rhombohedral RbBiTi2O6 (space group R3m), compare: mixture | GGA-PBE | Eg (PBE): 2.60 eV